DFT results

Ca<sub>2</sub>Cu<sub>4</sub>InSn<sub>3</sub> [P-4m2, No. 115] | r²SCAN | Fermi-level DOS projected onto Ca 3d orbitals (per eV per Ca atom) 0.34 | Fermi-level DOS projected onto Cu 3d orbitals (per eV per Cu atom) 0.11 | Fermi-level DOS projected onto In 5s orbitals (per eV per In atom) 0.083 | Fermi-level DOS projected onto In 5p orbitals (per eV per In atom) 0.38 | Fermi-level DOS projected onto Sn 5s orbitals (per eV per Sn atom) 0.044 | Fermi-level DOS projected onto Sn 5p orbitals (per eV per Sn atom) 0.52
Y<sub>4</sub>InAsTe<sub>2</sub> [P2/m, No. 10] | r2SCAN+rVV10 | Fermi-level DOS projected onto Te 5p orbitals (per eV per Te atom) 0.063
Zr2Co4P3 [P-62m] | r²SCAN | Fermi-level DOS projected onto Zr 4d orbitals (per eV per Zr atom) 0.26 | Fermi-level DOS projected onto Co 3d orbitals (per eV per Co atom) 0.57 | Fermi-level DOS projected onto P 3p orbitals (per eV per P atom) 0.13
LuCo<sub>4</sub>B<sub>4</sub> [P4<sub>2</sub>/nmc, No. 137] | r²SCAN | Fermi-level DOS projected onto Lu 5d orbitals (per eV per Lu atom) 0.26 | Fermi-level DOS projected onto Lu 4f orbitals (per eV per Lu atom) 0.003 | Fermi-level DOS projected onto Co 3d orbitals (per eV per Co atom) 0.49 | Fermi-level DOS projected onto B 2p orbitals (per eV per B atom) 0.14
Ti<sub>4</sub>Mo<sub>2</sub>C<sub>3</sub>As<sub>3</sub> [C2/c, No. 15] | r²SCAN | Fermi-level DOS projected onto Ti 3d orbitals (per eV per Ti atom) 0.54 | Fermi-level DOS projected onto Mo 4d orbitals (per eV per Mo atom) 0.55 | Fermi-level DOS projected onto C 2p orbitals (per eV per C atom) 0.060 | Fermi-level DOS projected onto As 4s orbitals (per eV per As atom) 0.010 | Fermi-level DOS projected onto As 4p orbitals (per eV per As atom) 0.094
Ti3FeAs2 [P-4m2] | r²SCAN | Fermi-level DOS projected onto Ti 3d orbitals (per eV per Ti atom) 1.11 | Fermi-level DOS projected onto Fe 3d orbitals (per eV per Fe atom) 0.43 | Fermi-level DOS projected onto As 4s orbitals (per eV per As atom) 0.010 | Fermi-level DOS projected onto As 4p orbitals (per eV per As atom) 0.091
SmOs<sub>2</sub>B<sub>2</sub> [Fddd, No. 70] | r²SCAN | Fermi-level DOS projected onto Sm 5d orbitals (per eV per Sm atom) 0.18 | Fermi-level DOS projected onto Os 5d orbitals (per eV per Os atom) 0.53 | Fermi-level DOS projected onto B 2p orbitals (per eV per B atom) 0.093
Ti4CoGa [P4/mcc] | r²SCAN | Fermi-level DOS projected onto Ti 3d orbitals (per eV per Ti atom) 1.34 | Fermi-level DOS projected onto Co 3d orbitals (per eV per Co atom) 0.65 | Fermi-level DOS projected onto Ga 4s orbitals (per eV per Ga atom) 0.024 | Fermi-level DOS projected onto Ga 4p orbitals (per eV per Ga atom) 0.33